Calculated properties

orthorhombic YNiIr intermetallic [No. 74] was studied in r2SCAN, where its net magnetization equals 0.00 Bohr magnetons per atom.

Within r2SCAN+U, tetragonal lithium iron fluoride Li2FeF4 [No. 111] (remark: the magnetic order is undecided) is found to have a net magnetization of 0.00 Bohr magnetons per atom.